Computed values

| formula | system | method | C 2p share of the extra electron's orbital in the fragmented anion [%] | O 2p share of the extra electron's orbital in the fragmented anion [%] | W 5d share of the extra electron's orbital in the fragmented anion [%] | share of the extra electron's orbital in the fragmented anion that lies outside the free atoms' occupied shells [%] | root-mean-square radius of the extra electron's orbital in the fragmented anion [Å] |
|---|---|---|---|---|---|---|---|
| gaseous W(C2H4)(CO)5 | name: pentacarbonyl(ethylene)tungsten | ωB97M-V//ωB97X-D3(BJ) | 49 | 19 | 18 | 7 | 2.3 |